Calculated properties

NaBiTe2 [Fd-3m, cubic]
functional: r2SCAN+rVV10
calculated energy gap: 1.56 eV